the gas-phase dissociative ionization e⁻ + Zn(OiPr)2 → Zn(OiPr) + OiPr⁺ (rearranged) + 2 e⁻ | r2SCAN-D4//ωB97X-D3(BJ) (remark: not checked against measurements) | thermochemical threshold energy at 0 K 9.17 eV
amorphous SiO2 surface with 4.1 OH groups per nm², band of the Si-O stretch of OH bonded to Si (mixed with the motion of the slab's own bonds; Si-O stretch of O bonded to Hf and Si; one mode per cell) at the reacting site before the step O-H* + (O)2HfCl2* → (O)3HfCl* + HCl (earlier: HfCl4 binds at O-H and loses Cl as HCl, then the grafted group loses Cl as HCl to another O-H), 1.5 nm² cell | DFT-PBEsol (remark: one small patch, and a learned potential made the glass) | mean length of the stretching bonds 1.609 Å